Q: What does HSE06 give for Hf2CN (1 0 0) (P4/nmm, no. 129) (thickness t = 8.0 Å)?
A: The workfunction is 2.90 eV.

Q: What does LDA give for Mg3CrN4 (Pmn2_1, no. 31) (remark: doubtful: it includes the strain energy of another functional's geometry)?
A: The E_form is -0.95 eV/atom.

Task: estimate the r²SCAN result for hcp Au (11-20) (thickness t = 4.3 Å).
Answer: E_surf 1.10 J m⁻²
In the lab, Au (Fm-3m) shows a mean surface energy of 1.39 J/m² (polycrystal).

Q: What does SCAN give for BaSrTa2N2O4 (Cm, no. 8) (remark: doubtful: it includes the strain energy of another functional's geometry)?
A: The E_form is -2.67 eV/atom.

Q: What does TM give for RbO3 (P2_1/c, no. 14)?
A: The DOS within ~0.4 eV of EF is 0.630 states/eV per atom.

Task: estimate the PBEsol result for a sheet of TaW2SnS8.
Answer: a 3.247 angstrom, unit-cell parameter b 11.61 angstrom and vertical height h between the lowest and highest atoms 3.153 angstrom

Q: What does r²SCAN give for a neutral Cu-on-Ge antisite in CuGeF6 (P-1) (32-atom cell, from the pure elements) (remark: doubtful)?
A: The formation enthalpy is 5.88 eV.

Task: estimate the r2SCAN+SOC result for selenium-site phosphorus in Y4CSeS2 (P2/m, no. 10) (P doping level: 25%).
Answer: DOS within ~0.4 eV of EF 0.266 states/eV per atom